DFT results

According to DFT-r2SCAN, NbInSn (Fddd) has a ρ_calc of 7.71 g/cm³, a signed distance to the hull of all other phases (positive above) of 83 meV atom⁻¹, an E_coh per atom of 4.08 eV per atom and a total density of states (TDOS) at EF of 0.43 per eV per atom.

At the r2SCAN+rVV10 level, Li2C2O4·10H2O (C2/m) shows a net magnetization of 0.00 μ_B/atom.

At the DFT-r2SCAN level, BaWF8 (Pmma) shows a net magnetization of 0.00 μ_B/atom.

According to DFT-r2SCAN, SrMg5Ge3 (P4/nmm) has an atomic volume of 23.0 Å^3/atom.

At the DFT-r2SCAN level, FePd2ZnAs (P4/nmm) shows a ρ_calc of 8.90 g/cm³, a signed distance to the hull of all other phases (positive above) of 89 meV atom⁻¹, an E_coh per atom of 3.74 eV per atom and a total density of states (TDOS) at EF of 0.28 per eV per atom.

At the DFT-r2SCAN level, Tm2YbS4 (Pnma) shows a ρ_calc of 6.76 g/cm³, a signed distance to the hull of all other phases (positive above) of -9 meV atom⁻¹ and a total density of states (TDOS) at EF of 0.32 per eV per atom.

At the DFT-HSE06 level, KCoO2 (I-42d) shows a mean AM spin splitting at the HSE06 level of 0.017 eV.

According to DFT-r2SCAN, Pd3B2 (Pbcn) has a heat of formation of -0.10 eV per atom.

According to r2SCAN+rVV10, Rh2RuTe6 (Cm) has a ρ_calc of 8.35 g/cm³, a signed distance to the hull of all other phases (positive above) of 56 meV atom⁻¹, an E_coh per atom of 4.11 eV per atom and a total density of states (TDOS) at EF of 0.30 per eV per atom.

At the DFT-r2SCAN level, the (110) barium tellurite surface (P2_1/m) shows a surface energy of 0.30 J m⁻².

According to DFT-r2SCAN, Ta4Mn (R-3m) has a ρ_calc of 15.71 g/cm³, a signed distance to the hull of all other phases (positive above) of 116 meV atom⁻¹, an E_coh per atom of 6.95 eV per atom and a total density of states (TDOS) at EF of 0.96 per eV per atom.

At the DFT-HSE06 level, Sr3RuO5 (P4/mbm) shows an atomic volume of 14.6 Å^3/atom.

At the DFT-r2SCAN level, Y2Cu2MgS5 (Cmcm) shows a net magnetization of 0.00 μ_B/atom.

At the DFT-r2SCAN level, Nb2VN3 (P6_3/mmc) shows a net magnetization of 0.00 μ_B/atom.

According to DFT-r2SCAN, BeB2C2 (Pnnm) has a heat of formation of 0.11 eV per atom.

According to DFT-r2SCAN, Sn3BN5 (P2_1/m) has a heat of formation of -0.04 eV per atom.

According to DFT-r2SCAN, the (111) MnFeB2 surface (Amm2) has a surface energy of 2.30 J m⁻².

According to DFT-r2SCAN, Ge3MoN3 (P-1) has a heat of formation of -0.20 eV per atom.

According to DFT-r2SCAN, Cu4MgO3 (Pm) has an atomic volume of 10.7 Å^3/atom.

At the DFT-r2SCAN level, ZrMnB4 (Pbam) shows a bulk modulus K of 228 GPa.

According to r2SCAN+rVV10, AuCrSnTe5 (P2/m) has a net magnetization of 0.00 μ_B/atom.

At the DFT-r2SCAN level, the (112) MgMn2B4 surface (Immm) shows a surface energy of 2.01 J m⁻².

At the DFT-r2SCAN level, BaFeSn (Pmma) (remark: the magnetic order is undecided) shows a net magnetization of 0.89 μ_B/atom.

At the DFT-r2SCAN level, Fe2OsAl (Imma) shows a heat of formation of -0.16 eV per atom.

According to DFT-r2SCAN, Fe32AsSe8S23 (Cmm2) has an atomic volume of 20.2 Å^3/atom.

According to DFT-r2SCAN, Ag2CuAsS4 (I-42m) has an elastic shear modulus of 20 GPa and a tensile modulus of 55 GPa.

At the r2SCAN+U level, copper manganite (Imma) shows a net magnetization of 1.00 μ_B/atom.

According to DFT-r2SCAN, Y2Zn2TaN5 (P2_1/m) has an atomic volume of 13.6 Å^3/atom.

At the r2SCAN+rVV10 level, RhZn3Sb3 (Pm) (nonmagnetic calculation) shows an atomic volume of 20.9 Å^3/atom.

According to r2SCAN+U, V7O12 (R3c) has a calculated electronic band gap of 0.30 eV.

According to DFT-r2SCAN, Zn3Be2O5 (P2_1) has a net magnetization of 0.00 μ_B/atom.

At the DFT-r2SCAN level, Cr2V2O2(BO4)(PO4) (C2) shows a ρ_calc of 4.14 g/cm³ and an E_coh per atom of 5.90 eV per atom.